Calculated properties

A Xe atom (in FXe; bonded to F, and to O of the surface) of reacted XeF2 (split into FXe (on O) and F (on Si)) on amorphous SiO2 with 4.1 OH per nm² (coverage 0.69 per nm²) was studied in r²SCAN on r²SCAN+rVV10 geometries (remark: one small patch, and a learned potential made the glass; the surface is metastable, as it has a lower form; other products may be lower; less sure, as electrons probably drifted into a level that the hole pulls down), where its Xe Bader charge (core-hole state, incl. hole charge) equals 1.51 e and its ΔN_Bader of the adsorbate (core-hole state minus ground state, overestimates charge transfer) equals 0.43. vanadium difluoride (P4₂/mnm, #136) was studied in RPBE//rev-vdW-DF2 (remark: not checked against measurements; has imaginary modes; open d shells are described poorly without a U), where its ΔfH at T = 298 K, harmonic, referenced to V(s) + F₂(g) at p(F₂) = 1 bar equals -2.387 eV atom⁻¹. Within ωB97M-V//r²SCAN+rVV10, clean anatase TiO₂(001) with adsorbed SiH₄ (coverage 0.78 per nm², reacted: split into SiH3 (on O) and H (on Ti), 1 Si-H bond opened) (remark: not checked against measurements; the real surface's reconstruction is left out; other products may be lower) is found to have a reaction energy for chemisorption from the gas, with reaction at the surface (negative = exothermic) of -1.60 eV. surface decomposition of AlBrI₃* to AlI₃* + Br* on the Al termination of Al₃Ti(110) was studied in rev-vdW-DF2, where its length of the breaking Al-Br bond in the transition state equals 3.92 angstrom, its imaginary frequency of the transition state (magnitude, rigid slab) equals 13 1/cm, its net Bader charge of the adsorbate at the transition state equals -0.84 e and its ZPE difference between transition state and initial state equals -0.01 eV. Within CCSD(T)//PBE0-D3(BJ), the gas-phase reaction Si2Cl6 + NH3 → Si(SiCl3)Cl2(NH2) + HCl (remark: not checked against measurements; the barrier from the reactants' complex may be much higher) is found to have an enthalpy of activation at 298 K (one step, relative to separated reactants) of 46.5 kJ/mol. the gas-phase reaction GeMe3(iPr) → GeHMe3 + propene was studied in r²SCAN-D4//PBE0-D3(BJ) (remark: not checked against measurements), where its molar enthalpy of reaction, Δ_rH_m, at 298 K equals 104.0 kJ/mol. H2 adsorbed on a full inhibitor layer of acetic acid (bound by AcOH + OH* → C2H3O2* + H2O; 3.9 per nm²) on OH-terminated amorphous Ta₂O₅ (4.7 OH nm⁻²) (slab cell with a surface area of 1.27 nm²) was studied in HSE06-D3(BJ)//r²SCAN+rVV10 (remark: r2SCAN+rVV10 missed its lab check on layers' densities and losses; one patch of a glass that a learned potential made; the reference surface relaxed to a lower form; the slab has a lower form), where its adsorption energy of the intact molecule, negative when bound equals -0.11 eV. Within HSE06 on r²SCAN geometries, an O atom (bonded to 1 In and 2 Ga; 4.00 Å from the defect) at an O vacancy holding two H (charge 0; as two H on metals; the missing O was bonded to 3 In and 1 Zn; nearest metals In at 2.0 Å, In at 2.2 Å, In at 2.3 Å, Zn at 3.1 Å and Ga at 3.6 Å) in a-In–Ga–Zn–O with cation ratio In:Ga:Zn = 2:1:1 (remark: such values missed their lab check; a learned potential made the glass) is found to have a C_Q(¹⁷O) of 5.97 MHz.